Within r2SCAN meta-GGA, KNa4CuO2Te (space group P4/mmm) is found to have a mean Bader basin volume V_Bader of K of 18.4 Å³, a mean Bader basin volume V_Bader of Na of 10.9 Å³, a mean Bader basin volume V_Bader of Cu of 34.1 Å³, a mean Bader basin volume V_Bader of O of 20.5 Å³ and a mean Bader basin volume V_Bader of Te of 57.7 Å³.

Ba6RhSn2 (space group P21/c) was studied in r2SCAN meta-GGA, where its mean Bader basin volume V_Bader of Ba equals 37.5 Å³, its mean Bader basin volume V_Bader of Rh equals 35.6 Å³ and its mean Bader basin volume V_Bader of Sn equals 69.0 Å³.

Within r²SCAN+rVV10, the cesium yttrium cadmium selenide CsYCdSe3 (space group #63) is found to have a mean Bader basin volume V_Bader of Cs of 37.9 Å³, a mean Bader basin volume V_Bader of Y of 15.3 Å³, a mean Bader basin volume V_Bader of Cd of 20.0 Å³ and a mean Bader basin volume V_Bader of Se of 37.7 Å³.

Within r2SCAN meta-GGA, intermetallic AuZn2Ga (space group #11) is found to have a mean Bader basin volume V_Bader of Au of 21.8 Å³, a mean Bader basin volume V_Bader of Zn of 14.4 Å³ and a mean Bader basin volume V_Bader of Ga of 15.9 Å³.

Within r2SCAN meta-GGA, CaBe2Ge2-type HoIr2Si2 is found to have a mean Bader basin volume V_Bader of Ho of 15.0 Å³, a mean Bader basin volume V_Bader of Ir of 23.5 Å³ and a mean Bader basin volume V_Bader of Si of 10.1 Å³.

Li2Sr4Al2Ta2ON8 (space group #14) was studied in r2SCAN meta-GGA, where its mean Bader basin volume V_Bader of Li equals 3.2 Å³, its mean Bader basin volume V_Bader of Sr equals 18.0 Å³, its mean Bader basin volume V_Bader of Al equals 3.8 Å³, its mean Bader basin volume V_Bader of Ta equals 12.3 Å³, its mean Bader basin volume V_Bader of O equals 19.0 Å³ and its mean Bader basin volume V_Bader of N equals 19.0 Å³.

Within r²SCAN+U+rVV10, the strontium chromium chloride Sr2CrCl6 (space group #14) is found to have a mean Bader basin volume V_Bader of Sr of 18.2 Å³, a mean Bader basin volume V_Bader of Cr of 11.2 Å³ and a mean Bader basin volume V_Bader of Cl of 29.4 Å³.

intermetallic BaMg2PdAl (space group #123) was studied in r2SCAN meta-GGA, where its mean Bader basin volume V_Bader of Ba equals 31.6 Å³, its mean Bader basin volume V_Bader of Mg equals 11.5 Å³, its mean Bader basin volume V_Bader of Pd equals 53.1 Å³ and its mean Bader basin volume V_Bader of Al equals 21.0 Å³.

Within r2SCAN meta-GGA, intermetallic CaPd2In5 (space group #71) is found to have a mean Bader basin volume V_Bader of Ca of 16.6 Å³, a mean Bader basin volume V_Bader of Pd of 24.4 Å³ and a mean Bader basin volume V_Bader of In of 23.6 Å³.

Within r²SCAN+rVV10, the silver telluride Ag7Te5 (space group #12) is found to have a mean Bader basin volume V_Bader of Ag of 20.9 Å³ and a mean Bader basin volume V_Bader of Te of 30.0 Å³.

Sr2YPd4Ge3 (space group P-4m2) was studied in r2SCAN meta-GGA, where its mean Bader basin volume V_Bader of Sr equals 18.7 Å³, its mean Bader basin volume V_Bader of Y equals 16.3 Å³, its mean Bader basin volume V_Bader of Pd equals 23.5 Å³ and its mean Bader basin volume V_Bader of Ge equals 21.3 Å³.

Within r²SCAN+rVV10, Fr4CdBi2 (space group R-3m) is found to have a mean Bader basin volume V_Bader of Fr of 53.0 Å³, a mean Bader basin volume V_Bader of Cd of 38.4 Å³ and a mean Bader basin volume V_Bader of Bi of 67.8 Å³.

Within r²SCAN+rVV10, the strontium scandium selenide SrSc2Se4 (space group #62) is found to have a mean Bader basin volume V_Bader of Sr of 18.8 Å³, a mean Bader basin volume V_Bader of Sc of 10.8 Å³ and a mean Bader basin volume V_Bader of Se of 32.7 Å³.

C5H10Ag2N4S2 (space group #13) was studied in r²SCAN+rVV10, where its mean Bader basin volume V_Bader of Ag equals 21.5 Å³, its mean Bader basin volume V_Bader of C equals 8.9 Å³, its mean Bader basin volume V_Bader of N equals 15.3 Å³, its mean Bader basin volume V_Bader of H equals 5.3 Å³ and its mean Bader basin volume V_Bader of S equals 26.9 Å³.

FrRbAg2Po2 (space group #164) was studied in r²SCAN+rVV10, where its mean Bader basin volume V_Bader of Fr equals 44.9 Å³, its mean Bader basin volume V_Bader of Rb equals 28.9 Å³, its mean Bader basin volume V_Bader of Ag equals 29.6 Å³ and its mean Bader basin volume V_Bader of Po equals 47.4 Å³.

Within r2SCAN meta-GGA, MoGeAs (space group #12) is found to have a mean Bader basin volume V_Bader of Mo of 14.9 Å³, a mean Bader basin volume V_Bader of Ge of 17.4 Å³ and a mean Bader basin volume V_Bader of As of 18.2 Å³.

NaCN2H (space group #57) was studied in r2SCAN meta-GGA, where its mean Bader basin volume V_Bader of Na equals 8.7 Å³, its mean Bader basin volume V_Bader of C equals 7.0 Å³, its mean Bader basin volume V_Bader of N equals 19.3 Å³ and its mean Bader basin volume V_Bader of H equals 3.6 Å³.

NaAg2InF6 (space group P21/c) was studied in r2SCAN meta-GGA, where its mean Bader basin volume V_Bader of Na equals 7.7 Å³, its mean Bader basin volume V_Bader of Ag equals 19.3 Å³, its mean Bader basin volume V_Bader of In equals 10.9 Å³ and its mean Bader basin volume V_Bader of F equals 14.0 Å³.

Within r²SCAN+rVV10, C12H8N2O6S (space group Pmn21) is found to have a mean Bader basin volume V_Bader of C of 10.4 Å³, a mean Bader basin volume V_Bader of H of 5.6 Å³, a mean Bader basin volume V_Bader of O of 16.6 Å³, a mean Bader basin volume V_Bader of N of 6.7 Å³ and a mean Bader basin volume V_Bader of S of 6.9 Å³.

Within r2SCAN meta-GGA, MgCoRhGa (space group F-43m) is found to have a mean Bader basin volume V_Bader of Mg of 4.9 Å³, a mean Bader basin volume V_Bader of Co of 14.7 Å³, a mean Bader basin volume V_Bader of Rh of 20.8 Å³ and a mean Bader basin volume V_Bader of Ga of 13.4 Å³.

intermetallic RuRh4Al5 (space group #123) was studied in r2SCAN meta-GGA, where its mean Bader basin volume V_Bader of Ru equals 22.0 Å³, its mean Bader basin volume V_Bader of Rh equals 21.3 Å³ and its mean Bader basin volume V_Bader of Al equals 5.0 Å³.

Within r2SCAN meta-GGA, the zirconium manganese phosphide ZrMnP (space group #11) is found to have a mean Bader basin volume V_Bader of Zr of 13.7 Å³, a mean Bader basin volume V_Bader of Mn of 12.4 Å³ and a mean Bader basin volume V_Bader of P of 18.9 Å³.

Within r2SCAN meta-GGA, the thulium platinum silicide TmPt2Si2 (space group #139) is found to have a mean Bader basin volume V_Bader of Tm of 14.9 Å³, a mean Bader basin volume V_Bader of Pt of 21.4 Å³ and a mean Bader basin volume V_Bader of Si of 13.1 Å³.

Within r2SCAN meta-GGA, the sodium chromium hydride Na3CrH7 (space group #8) is found to have a mean Bader basin volume V_Bader of Na of 9.4 Å³, a mean Bader basin volume V_Bader of Cr of 10.0 Å³ and a mean Bader basin volume V_Bader of H of 10.5 Å³.

intermetallic Dy5Tl3 (space group #193) was studied in r2SCAN meta-GGA, where its mean Bader basin volume V_Bader of Dy equals 22.4 Å³ and its mean Bader basin volume V_Bader of Tl equals 39.5 Å³.

Within r²SCAN+rVV10, Sr2BiSbSe5 (space group #36) is found to have a mean Bader basin volume V_Bader of Sr of 20.3 Å³, a mean Bader basin volume V_Bader of Bi of 23.9 Å³, a mean Bader basin volume V_Bader of Sb of 25.0 Å³ and a mean Bader basin volume V_Bader of Se of 34.3 Å³.

InTi4Te8 (space group R3m) was studied in r²SCAN+rVV10, where its mean Bader basin volume V_Bader of In equals 23.7 Å³, its mean Bader basin volume V_Bader of Ti equals 11.6 Å³ and its mean Bader basin volume V_Bader of Te equals 37.6 Å³.

Sr6AgZn (space group I4/mmm) was studied in r2SCAN meta-GGA, where its mean Bader basin volume V_Bader of Sr equals 39.9 Å³, its mean Bader basin volume V_Bader of Ag equals 48.4 Å³ and its mean Bader basin volume V_Bader of Zn equals 48.4 Å³.

Within r2SCAN meta-GGA, intermetallic Y11Sn10 (space group #139) is found to have a mean Bader basin volume V_Bader of Y of 18.1 Å³ and a mean Bader basin volume V_Bader of Sn of 38.0 Å³.

intermetallic CaLaNi10 (space group #47) was studied in r2SCAN meta-GGA, where its mean Bader basin volume V_Bader of Ca equals 12.2 Å³, its mean Bader basin volume V_Bader of La equals 19.1 Å³ and its mean Bader basin volume V_Bader of Ni equals 13.3 Å³.

Within r2SCAN meta-GGA, the nickel manganese sulfide NiMnS4 (space group #74) is found to have a mean Bader basin volume V_Bader of Ni of 9.1 Å³, a mean Bader basin volume V_Bader of Mn of 8.9 Å³ and a mean Bader basin volume V_Bader of S of 22.3 Å³.

TaRh2 (space group Pnma) was studied in r2SCAN meta-GGA, where its mean Bader basin volume V_Bader of Ta equals 12.4 Å³ and its mean Bader basin volume V_Bader of Rh equals 16.5 Å³.